First-principles data

crystal & symmetry & case & method & remark & change of the net moment by a vacancy [μB] \\
\hline
PbLa2Se4 & I-42d & V_Se⁰ & r2SCAN+rVV10 & - & 0.00 \\
CuAl3O6 & R-3 & neutral O vacancy & r²SCAN & - & -2 \\
Fe2CoNiPt2 & Fdd2 & V_Fe⁰ & r²SCAN & - & -2.8 \\
Rb6Cu3MnTa2Se4S8 & Fddd & V_Cu⁰ & r²SCAN & - & 0.26 \\
Mg2CoIr5B2 & P4/mbm & V_Co⁰ & r²SCAN & - & 2.83 \\
Mn2InN & P6_3/mmc & V_In⁰ & r²SCAN & - & 0.54 \\
Cu3VTe3Se & R3m & neutral Cu vacancy & r2SCAN+rVV10 & - & 0.00 \\
ZrSnO3 & R-3 & V_Zr⁰ & r²SCAN & unsure & 0.00 \\
Al32SbN31 & P-43m & V_N⁰ & r²SCAN & - & 1 \\
Cu15V9O32 & C2/m & Vac_O⁰ & r²SCAN & - & -2 \\
Sm5Ag2Sb & I4/mcm & V_Sb⁰ & r2SCAN+rVV10 & 4f moments left out & 0.00 \\
Mn4VN5 & P4/nmm & Vac_N⁰ & r²SCAN & - & 0.32 \\
Fe3Al2Si3 & P-1 & V_Fe⁰ & r²SCAN & - & 0.00 \\
Fe2VSi & P42/mmc & neutral Fe vacancy & r²SCAN & - & -3.14 \\
Ni19FeO20 & P-1 & V_Ni⁰ & r2SCAN+U & - & 2 \\
Li2NiO3 & C2/m & V_O⁰ & r2SCAN+U & - & 0.00 \\